When alpha-Fe (ε_biax = +4.5% in the (111) plane, all other strains zero) is calculated with DFT (LDA), the net moment is 2.4 μB/atom. As measured, unstrained Fe (bcc, Im-3m) has a saturation moment per atom of 2.219 μB (extrapolated to 0 K). When trigonal ordered MoSe1.5Te0.5 [P3m1, #156] ((0001) biaxial strain, ε = -1%) is calculated with PBE+D3(BJ), the hole mass (harmonic mean over directions) is 1.352 m_e, the energy relative to the unstrained cell is 2.821 meV/atom and the mean in-plane stress, positive in tension is -2.107 GPa. When tetragonal BaSrNb2O6 [P4/mmm, #123] is calculated with SevenNet-l3i5 (machine-learned potential), the lowest optical phonon at the zone centre (negative if imaginary) is 58.72 cm⁻¹. When BaSrMn2O6 [P-6m2] is calculated with DFT-PBE (remark: not the ground state), the net moment is 0.6 μB/atom. When C15 HfV2 [Fd-3m] (+2% biaxial strain in the (001) plane) is calculated with DFT-PBEsol, the density is 9.840 g/cm³, the mean distance to the nearest neighbour is 2.666 Å, the shortest distance from V to its first shell of neighbours is 2.537 Å, the longest distance from V to its first shell of neighbours is 2.603 Å and the strain normal to the (001) plane is -3.213 %. Measurements on unstrained HfV2 (Laves C15, Fd-3m) find a density of 9.3 g/cm³. When rhombohedral Ru4Ge3C [R3, #146] is calculated with optB88-vdW, the volume is 14 Å³/atom. When CuPt-ordered CuGaS2 is calculated with DFT (LDA), the calculated band gap is 0.0 eV. Experiment gives CuGaS2 (phase not stated) a band gap of 2.5 eV (single crystal, approximate). When rhombohedral ordered Ge0.1Si0.9 [R3m, #160] ((0001) biaxial strain, ε = +3%) is calculated with DFT (LDA), the lattice constant a is 3.957 Å, the lattice constant c is 46.42 Å, the density is 2.576 g/cm³, the mean distance to the nearest neighbour is 2.355 Å, the shortest distance from Si to its first shell of neighbours is 2.341 Å and the longest distance from Si to its first shell of neighbours is 2.412 Å. We ran PW91 on cubic TiPt [Pm-3m, #221] (using the TiFe cell parameters) (remark: doubtful) and found that its mean Fermi velocity is 4.616 10⁵ m/s. We ran DFT-PBE on tetragonal Bi [P4/nmm, #129] and found that its mean Fermi velocity is 11.18 10⁵ m/s. We ran rSCAN on trigonal Ga3Al3P5As [P3m1, #156] (ε_biax = +1% in the (0001) plane, all other strains zero) and found that its mean electron mass is 0.32 m_e. When paraelectric LiTaO3 is calculated with DFT-PBEsol (remark: doubtful), the mean electron mass is 0.62 m_e. We ran PBE+D3(BJ) on Zn3In2S6 [P3m1] and found that its lowest optical phonon at the zone centre (negative if imaginary) is 29.85 cm⁻¹. We ran PET-MAD-S 1.6 (machine-learned potential) on cubic ordered ZnTe0.75Se0.25 [P-43m, #215] and found that its volume is 27 Å³/atom. We ran DFT (LDA) on cubic ordered Sn0.375Si0.625 [P-43m, #215] and found that its elastic constant C44 is 57.66 GPa. We ran DFT-PBEsol on orthorhombic In2Ga2AlAs5 [Imm2, #44] ((001) biaxial strain, ε = +2.4%) and found that its energy relative to the unstrained cell is 7.728 meV/atom and its mean in-plane stress, positive in tension is 2.052 GPa. When monoclinic RuMn3O8 [Pm, #6] ([100] axis strained uniaxially by -0.8%) is calculated with MS2 (remark: not the ground state), the density of states within about 0.4 eV of the Fermi level is 0.173 states/eV per atom, the spin polarisation near the Fermi level is -1.14 % and the largest spin moment on one atom is 2.708 μB. When Tl6SiGeF14 [Cmmm] is calculated with DFT-PBEsol, the volume is 17 Å³/atom. When rhombohedral BaMn4O8 [R-3m, #166] (using the CaMn4O8 cell parameters) is calculated with DFT-PBEsol, the mean distance to the nearest neighbour is 1.925 Å and the mean distance from the Ba site to its 6 nearest neighbours is 2.438 Å. When ScAl3O6 [Cm] (+1.2% biaxial strain in the (100) plane) is calculated with CHGNet 0.3.0 (machine-learned potential), the volume is 11 Å³/atom. We ran PET-MAD-S 1.6 (machine-learned potential) on tetragonal CsRbFCl [P4/mmm, #123] and found that its energy of formation is -2.4 eV/atom. We ran CHGNet 0.3.0 (machine-learned potential) on tetragonal BaTiO2S [P4/mmm, #123] and found that its volume is 16 Å³/atom. We ran PBE+D3(BJ) on trigonal WMoTa2S8 [P3m1, #156] (at p = 2 GPa) and found that its change in volume is -3.346 %. We ran PET-MAD-S 1.6+D3(BJ) (machine-learned potential) on orthorhombic ordered MoS1.5Te0.5 [Imm2, #44] ([100] axis strained uniaxially by -0.8%) and found that its energy relative to the unstrained cell is 0.672 meV/atom and its uniaxial stress, positive in tension is -1.363 GPa. We ran DFT-PBE on monoclinic MgCdZn2S4 [Pm, #6] (ε_biax = +3% in the (001) plane, all other strains zero) and found that its mean electron mass is 0.17 m_e. We ran DFT-PBE on tetragonal CaFe9Si2 [I4_1/amd, #141] and found that its lattice constant a is 9.981 Å and its lattice constant c is 6.266 Å. When tetragonal CoFe [P4/mmm, #123] is calculated with BLYP, the density of states within about 0.2 eV of the Fermi level is 1.050 states/eV per atom, the spin polarisation near the Fermi level is -48.81 % and the largest spin moment on one atom is 2.387 μB. Experiment gives CoFe (ordered CsCl type, Pm-3m) an ordered moment of 3.05 μB (for Fe, approximate). We ran SevenNet-0 (machine-learned potential) on tetragonal Ca2BiNbO6 [P4/mmm, #123] (remark: without LO-TO splitting) and found that its top optical phonon is 732 cm-1. When cubic WO3 [Pm-3m, #221] is calculated with PBE0@PBE, the calculated smallest direct gap is 3.790 eV. In the lab, WO3 (P21/c) shows a smallest direct gap of 3.5 eV (direct optical gap, photoelectrochemical). We ran PBE+U on monoclinic BaFeVF7 [C2, #5] and found that its energy of formation is -3.4 eV/atom. We ran rSCAN on tetragonal Sn2ZrTiO6 [P4mm, #99] (remark: doubtful: it includes the strain energy of another functional's geometry) and found that its energy of formation is -2.6 eV/atom. We ran PET-OMat-S (machine-learned potential) on monoclinic CoPdNi2Ge4 [Pm, #6] and found that its energy of formation is -0.3 eV/atom.